Task: estimate the DFT (r2SCAN) result for tetragonal HgRu2Y3 (space group No. 123).
Answer: mean Bader charge (Y) 1.53 e, mean Bader charge (Ru) -1.73 e and mean Bader charge (Hg) -1.14 e

Task: estimate the DFT (r2SCAN) result for tetragonal Ga2NiPtSr (space group No. 129).
Answer: unscreened plasma energy of free electrons 4.76 eV, least unscreened plasma energy over polarisations 3.26 eV, lowest plasmon 12.95 eV, plasmonic quality −ε1/ε2 at 633 nm 0.67, sunlight absorbed by an opaque piece 34 % and daylight through a 10 nm film 32 %

Task: estimate the DFT (r2SCAN) result for monoclinic NPSe2Y4 (space group No. 10).
Answer: reflectance (450 nm) 25 %, reflectance (550 nm) 16 %, reflectance (633 nm) 22 % and reflectance (650 nm) 25 %

Q: What does DFT (r2SCAN) give for monoclinic KNpO4Rb2 (space group No. 12)?
A: The computed band gap is 1.25 eV.

Q: What does DFT (r2SCAN) give for fcc titanium?
A: The elastic constant (C11) is 94.2 GPa, the elastic constant (C12) is 69.8 GPa and the elastic constant (C44) is 66.6 GPa.

Q: What does hybrid DFT (HSE06) give for orthorhombic GeLaLiO4 (space group No. 60)?
A: The computed least direct gap is 6.22 eV and the computed band gap with spin-orbit coupling is 6.23 eV.

Task: estimate the DFT (r2SCAN) result for rhombohedral Au9In2Sr (space group No. 166).
Answer: colour CIELAB (L*) 80, colour CIELAB (a*) 2, colour CIELAB (b*) -1 and colour CIELAB (C*) 2

Q: What does r²SCAN+rVV10 give for triclinic C13H16N4O2 (space group No. 2)?
A: The volume is 8.7 Å³ per atom.

Task: estimate the r²SCAN+rVV10 result for orthorhombic Br5In4Tl (space group No. 71).
Answer: computed least direct gap 1.32 eV and computed band gap with spin-orbit coupling 1.25 eV

Task: estimate the DFT (r2SCAN) result for orthorhombic B5MgNi12 (space group No. 71).
Answer: mean Bader basin volume (Mg) 4.5 Å³, mean Bader basin volume (Ni) 10.7 Å³ and mean Bader basin volume (B) 6.8 Å³

Q: What does hybrid DFT (HSE06) give for 3BS (H2O8Pb4S)?
A: The computed band gap is 3.70 eV.

Task: estimate the hybrid DFT (HSE06) result for trigonal AgCl6TlZr (space group No. 163).
Answer: computed least direct gap 3.58 eV, computed band gap with spin-orbit coupling 3.37 eV and computed least direct gap with spin-orbit coupling 3.51 eV

Q: What does DFT (r2SCAN) give for Y2Ag5Zn5 (space group Pmmm)?
A: The wavelength (dip in reflectance) is 420 nm and the reflectance (dip in reflectance) is 37 %.

Task: estimate the DFT (r2SCAN) result for monoclinic MnMo2Ti8 (space group No. 12).
Answer: plasma frequency 2.04 eV, rms Fermi velocity 1.60 ×10⁵ m/s, resistivity times mean free path 20.5 ×10⁻¹⁶ Ω m², lowest plasma frequency 1.81 eV, highest plasma frequency 2.15 eV and resistivity times mean free path along best axis 18.6 ×10⁻¹⁶ Ω m²

Q: What does DFT (r2SCAN) give for monoclinic Al9Ca2Fe3 (space group No. 15)?
A: The states at the Fermi level is 0.48 per eV per atom.

Task: estimate the r²SCAN+rVV10 result for orthorhombic La4SSnTe2 (space group No. 74).
Answer: plasma frequency 2.87 eV, rms Fermi velocity 4.71 ×10⁵ m/s, resistivity times mean free path 29.6 ×10⁻¹⁶ Ω m², lowest plasma frequency 2.71 eV, highest plasma frequency 2.96 eV and resistivity times mean free path along best axis 27.8 ×10⁻¹⁶ Ω m²